Within PBEsol on r2SCAN+rVV10 geometries, Ruddlesden-Popper Sr3Ti2O7 ((001) film at 0% biaxial strain, space group I4/mmm, the ideal Ruddlesden-Popper cell's axes a ≤ b) (remark: not checked against measurements) is found to have a mean Z*aa(Sr) of 2.44 e, a mean strontium dynamical effective charge along the b axis of 2.44 e, a Born effective charge along c averaged over all Sr ions of 2.68 e, a mean Z*aa(Ti) of 7.08 e, a mean titanium dynamical effective charge along the b axis of 7.08 e and a Born effective charge along c averaged over all Ti ions of 5.84 e.

Within RPBE//rev-vdW-DF2, HCOOH(a) → COOH(a) + H(a) on the Mo(110) surface with a preadsorbed bromine density of 5.3 atoms/nm² (lateral cell area: 1.12 nm²) (remark: not checked against measurements; the layer rearranges into a higher form than its reference, and a lower one may exist) is found to have an energy change of the surface reaction, each species adsorbed on its own of -0.62 eV.

The reaction N-H* + MoO2Cl2 → N-MoO2Cl* + HCl at a full inhibitor layer of butanoic acid (bound by nPrCOOH + NH2* → C4H7O2* + NH3; 4.3 per nm²), less one molecule per cell, on a-Si3N4 surface bearing 4.3 NH2 groups and 4.3 NH groups per nm² (slab cell with a surface area of 1.16 nm²) was studied in r2SCAN+rVV10 (remark: one patch of a glass that a learned potential made; the slab has a lower form), where its Bader partial charge on the reacting N atom in the transition-state structure equals -1.62 e, its Bader partial charge on the reacting H atom in the transition-state structure equals 0.43 e, its Bader partial charge on the reacting Mo atom in the transition-state structure equals 2.52 e and its Bader partial charge on the reacting Cl atom in the transition-state structure equals -0.57 e.

wurtzite-structure GaN with 33.3% of its cation sites occupied by La ((0001) thin film under -3% biaxial strain, one quasirandom Ga32La16N48 supercell) was studied in PBEsol (remark: not checked against measurements; functionals disagree widely), where its k_t² equals 0.0 %.

The initial uptake of Si2Cl6 after the inhibitor butanethiol (100 Pa; a layer with a one-molecule gap in each cell wherever it stays) on bare Cu(111) surface versus a methylated amorphous SiO2 surface used to model SiOCH, with 2.8 Si-CH3 and 1.4 OH per nm² (precursor supplied at 10 Pa) was studied in transition-state theory on optB88-vdW//r2SCAN+rVV10 (no better than guessing on published processes) (remark: r2SCAN+rVV10 missed its lab check on sticking probabilities; first steps on ideal surfaces, not a film's selectivity; one patch of a glass that a learned potential made; the limits are for a further step that takes 1 s or no time; the slab may have a lower form; this approach missed its lab check on selectivity), where its minimum log10 ratio of the uptake rate on Cu(111) to that on SiOCH at 250 °C equals -10.6 and its upper estimate of log10 of the uptake rate on Cu(111) relative to SiOCH at 250 °C equals -4.1.

The coherent (111) twin boundary in aluminum antimonide (F-43m) (rotation twin, n = 10×10²⁰ cm⁻³) was studied in HSE06 on r2SCAN geometries (remark: not checked against measurements; the cell has little or no gap), where its planar fault energy equals 8.5 mJ/m².

a free-standing (111) film of 5 cation layers cut from polar orthorhombic (Pca21) ZrO2 (polar axis c, at -3% biaxial strain, with 1 × (OH⁻ added on the positive face and H⁺ added on the negative face) per 43 Å² cell) was studied in r2SCAN+rVV10 (remark: not checked against measurements), where its average bond length d_avg of O coordinated to 3 metal atoms at the surface with positive polarization charge equals 2.16 Å, its mean net Bader charge of O coordinated to 3 metal atoms at the positive polar face equals -1.32 e, its average bond length d_avg of O coordinated to 4 metal atoms at the surface with positive polarization charge equals 2.17 Å, its mean net Bader charge of O coordinated to 4 metal atoms at the positive polar face equals -1.34 e, its mean distance from OH to its 2 neighboring cations at the surface with positive polarization charge equals 2.23 Å and its mean Bader charge on OH bonded to 2 cations at the positive polar face equals -0.70 e.

Within one-shot HSE06 on r2SCAN+rVV10 orbitals and geometries, a free-standing (01-12) film of 7 cation layers cut from α (corundum, R-3c) Ga2O3 (indexed on a 5.0 × 5.0 × 13.4 Å cell, bare) (remark: not checked against measurements) is found to have an E_surf (mean of both faces) of 1.5 J/m², an energy relative to the bulk β (C2/m) phase of 438.0 meV per cation and an energy of the crystal that it was cut from relative to the bulk β (C2/m) phase of 72.4 meV per cation.

amorphous TiSi (melt-quenched) was studied in PBEsol (remark: a learned potential made the glass), where its mass density ρ equals 4.23 g/cm3 and its volume change from the Pnma crystal with as many atoms (uncertain by 0.5 points or more) equals 2.7 %.

Within rev-vdW-DF2//r2SCAN+rVV10, initially bare TiN(100), after replacing 2.8 N per nm² by 3 Cl each (0.71 nm² cell) (remark: a rebuilt layer, which a real surface needn't reach) is found to have a work function Φ of 4.83 eV and a work function change upon surface modification of 1.64 eV.

the gas-phase reaction RuO4 + Si(OH)3(Si(OH)3) → RuO2(OSi(OH)3)2 (second reactant: a molecular model of an oxygen vacancy, which is an Si-Si bond; surface modeled: silica) was studied in r2SCAN-D4//ωB97X-D3(BJ) (remark: not checked against measurements), where its 298 K reaction enthalpy equals -410.3 kJ/mol.

Within ωB97M-V//r2SCAN+rVV10, the reaction O-H* + SiMe3(NEt2) → O-SiMe3* + HNEt2 (first ligand exchange) on monoclinic HfO2(-111) with hydroxyl coverages of 2.3 OH/nm² (terminal) and 2.3 OH/nm² (bridging) (lateral cell area of 1.31 nm²) (remark: not checked against measurements) is found to have a reactant adsorption energy (negative if bound) of -1.10 eV, an energy change on going from the separated reactants to the separated products of -0.94 eV, a reaction energy ΔE, separated reactants → separated products, at the most favorable site found of -1.21 eV, a ΔE_rxn from the separated reactants to the adsorbed products, prior to desorption of -1.44 eV and an energy needed to release the adsorbed product into the gas phase of 0.49 eV.

the product complex of the gas-phase ligand exchange Rh(C2H4)2(acac) + AlH3 → RhH(C2H4)2 + AlH2(acac) (singlet; acac: acetylacetonate) was studied in ωB97X-D3(BJ), where its entropy change from the isolated reactants at 298 K and 1 bar equals -150.5 J/(mol K), its Rh–Al bond length (additional bond between the reactants) equals 2.45 Å, its Mayer bond order (MBO) of the additional Rh–Al bond linking the reactants equals 0.50, its Rh–H bond length (additional bond between the reactants) equals 1.73 Å, its Mayer bond order (MBO) of the additional Rh–H bond linking the reactants equals 0.42 and its C–Al bond length (additional bond between the reactants) equals 2.72 Å.

Within rev-vdW-DF2, Bi on N's site in free-standing monolayer h-BN (remark: depends on the cell's size; a lower bound, as the guest's own compounds aren't counted; not checked against measurements) is found to have a formation enthalpy of the neutral defect in the B-rich limit, with the Bi chemical potential set by solid Bi of 4.32 eV and a formation enthalpy of the neutral defect in the N-rich limit, with the Bi chemical potential set by solid Bi of 6.87 eV.

Within ωB97X-D3(BJ), the gas-phase ligand exchange Pt(MeCp)(CH3)3 + AlH3 → PtH(MeCp)(CH3)2 + AlH2(CH3) is found to have a R_Pt–C (reacting bond in reactant 1) of 2.05 Å, a MBO of the reacting Pt–C bond in reactant 1 of 0.95, a Hirshfeld charge of Pt in the first reactant of 0.49 e, a d(Al–H) of the reacting bond in the second reactant of 1.59 Å, a Mayer's bond order for the reacting aluminum-hydrogen bond in the second-listed reactant of 0.95 and a Hirshfeld charge of the aluminum atom in the second reactant of 0.49 e.

Within r²SCAN, V_O defect in a stack of a-Ta2O5 sandwiched between TiN(001) electrodes, with added O at an areal density of 5.2 nm⁻² (within the amorphous Ta2O5 layer, d = 4.2 Å from the electrode's outermost plane, interface 2, 2 Ta neighbours, 8.6×10¹³ cm^-2) (remark: one site in one model; only metastable here; only its sign was checked against measurements) is found to have a ΔΦB,n (> 0 when the effective work function increases) of 0.01 eV.

The reaction O-H* + HfCp2Cl2 → O-Hf(C5H5)2Cl* + HCl (HfCp2Cl2 = dichlorobis(cyclopentadienyl)hafnium) at a full inhibitor layer of acetic acid (bound by AcOH + OH* → C2H3O2* + H2O; 3.4 per nm²), less one molecule per cell, on non-crystalline SiO2 with 4.1 surface OH groups per square nanometer (slab cell with a surface area of 1.45 nm²) was studied in ωB97M-V//r2SCAN+rVV10 (remark: not checked against measurements; one patch of a glass that a learned potential made; the separated products may be too high; the slab has a lower form), where its ΔEr for non-interacting reactants going to non-interacting products equals -0.14 eV.

the gas-phase electron-impact dissociative ionization AlBr3 + e⁻ → Br⁺ + AlBr2 + 2e⁻ was studied in PBE0-D3(BJ)//ωB97X-D3(BJ) (remark: not checked against measurements), where its thermodynamic threshold energy at 0 K equals 15.83 eV.

the splitting of the germanium–hydrogen bond of Ge(SiH3)2F–H (a cluster mimicking SiGe) by HF dissolved in water (3 additional explicit H₂O, etchant at 1 mol L⁻¹, associative reaction path) was studied in r2SCAN-D4/SMD//B3LYP-D4 (remark: this method missed its lab check; in ωB97M-V/SMD it lies below a neighboring minimum, so is no barrier from that side), where its ΔG at 25 °C from the separated reactants to the first transition state (Ge–F bond formation with hydrogen transfer) equals 25.9 kJ/mol.

the neutral complex [GeCl2(OH)2(H2O)] in water (singlet trigonal-bipyramidal complex) was studied in ωB97M-V/SMD//B3LYP-D4 with no outer waters, where its WBI_min(Ge–Cl) equals 0.71, its largest WBI among the Ge–Cl bonds equals 0.83, its Ge–hydroxido Wiberg BO equals 0.77 and its Ge–O(H2O) WBI equals 0.30.

Within r2SCAN+rVV10, one H2O molecule in a-SiO_x with x = 1.5 (simulation cell: Si44O66) (passing through a ring of 6 Si and 6 O at one periodic cell's bottleneck, centred 2.13 Å from the nearest atom of the undisturbed structure, closest contact 1.79 Å between H of the gas and O of the glass) (remark: the glass is a bond-switching model) is found to have a hopping distance for the barrier crossing of 6.5 Å, a largest net atomic displacement in the glass network on barrier crossing of 0.1 Å, a single-hop migration barrier from the shallower site (coarser settings) of 1.23 eV and an ETS − E(deeper site) for that single hop at coarser settings of 1.32 eV.

Within r²SCAN, an O atom (bonded to 1 In, 1 Ga and 1 Zn; 3.80 Å from the defect) at an O vacancy holding one H (charge +1; as H on metal; the missing O was bonded to 2 In, 1 Ga and 1 Zn; nearest metals In at 2.0 Å, Zn at 2.2 Å, In at 2.8 Å, Ga at 3.3 Å and Ga at 3.5 Å) in amorphous InGaZnO4 quenched at 270 K/ps (remark: such values missed their lab check; a learned potential made the glass; includes a lasting rearrangement of the glass) is found to have a ¹⁷O quadrupolar coupling constant C_Q of 3.43 MHz and a η (EFG) of 0.44.

The reaction SiMe2(NMe2)2 → SiMe2(NMe2)* + NMe2* (SiMe2(NMe2)2 = bis(dimethylamino)dimethylsilane) on non-crystalline Ta2O5 with 4.7 surface OH groups per square nanometer (slab cell with a surface area of 1.27 nm²) was studied in optB88-vdW//r2SCAN+rVV10 (remark: not checked against measurements; one patch of a glass that a learned potential made; the slab has a lower form), where its ΔE, separated reactants → adsorbed products equals -1.71 eV.

Within r²SCAN, an In atom (bonded to 6 O; 3.86 Å from the defect) at an O vacancy holding one H (charge +1; as H on metal; the missing O was bonded to 2 In and 2 Zn; nearest metals Zn at 1.8 Å, Zn at 2.3 Å, In at 2.5 Å, In at 2.6 Å and Zn at 2.8 Å) in non-crystalline In-Zn oxide of metal composition In:Zn = 1:3 (remark: such values missed their lab check, which had only other elements; a learned potential made the glass) is found to have a ¹¹⁵In quadrupolar coupling constant C_Q of 81 MHz and a η (EFG) of 0.77.

Within rev-vdW-DF2, the band of the bend of GeH bonded to Ge and two Si (4 modes per cell) at the reacting site before the step H* + H* → H2(g) (at the two atoms of one dimer (Ge-H and Ge-H)) on otherwise unpassivated Si(001)-2×1 surface (A_cell = 2.4 nm²) is found to have a harmonic freq. (intensity-weighted avg.) of 543 cm⁻¹.

An O atom (bonded to 1 Ga and 3 Zn; 3.76 Å from the defect) at interstitial H (charge -1; as a hydroxyl; nearest metals Zn at 2.5 Å, Zn at 2.5 Å, Zn at 2.6 Å, Zn at 2.6 Å and Zn at 3.1 Å) in non-crystalline Ga-Zn oxide of metal composition Ga:Zn = 1:5 was studied in HSE06 on r2SCAN geometries (remark: such values missed their lab check; a learned potential made the glass; metals trap two of the electrons, and in HSE06 such forms are almost never as stable as charge +1; includes a lasting rearrangement of the glass), where its ¹⁷O quadrupolar coupling constant C_Q equals 1.79 MHz.

Within r²SCAN, a Ga atom (bonded to 4 O; 3.23 Å from the defect) at an O vacancy (charge +2; the missing O was bonded to 4 In; nearest metals In at 2.0 Å, In at 2.2 Å, In at 2.5 Å, Ga at 3.2 Å and In at 3.5 Å) in amorphous In-Ga oxide (In:Ga = 1:2) (remark: such values missed their lab check; a learned potential made the glass; includes a lasting rearrangement of the glass) is found to have a ⁷¹Ga NMR quadrupolar coupling parameter C_Q of 3.4 MHz and a η (EFG) of 0.82.

Within PBEsol on r2SCAN geometries, Al substituting for W in amorphous W64B20N16 (averaged over sites) (remark: not checked against measurements; a learned potential made the glass; some hops don't start from their lowest state; sites were chosen for an easy hop of the host's atom) is found to have a binding energy with an adjacent tungsten vacancy, positive when binding is favorable of 0.19 eV.

CH2CHCHCHCCH_ads → CHCHCHCHCCH_ads + H_ads on aluminum-terminated theta-phase CuAl2(001) was studied in optB88-vdW//rev-vdW-DF2 (remark: not checked against measurements), where its energy change of the surface reaction, each species adsorbed on its own equals -0.15 eV.

A surface N atom (bonded to 3 Al, and to C of the adsorbate; level with the adsorbate-free surface's top heavy atom) beside intact adsorbed C2H4 on clean (10-10)-oriented AlN surface (adsorbed at a surface density of 1.08 × 10¹⁴ per cm²) was studied in r2SCAN on r2SCAN+rVV10 geometries, where its Q_Bader of N (ground state) equals -1.95 e and its q_Bader(N) with the core hole (hole charge included) equals -1.54 e.

the gas-phase dissociative ionization e⁻ + Te(tBu) → Te⁺ + tBu + 2 e⁻ was studied in CCSD(T)//ωB97X-D3(BJ) (remark: not checked against measurements), where its thermodynamic threshold energy at 0 K equals 10.86 eV.

Within ωB97X-D3(BJ), gaseous Si2H4 (name: disilene) is found to have a Hirshfeld partial charge of each SiH2 moiety of 0.00 e.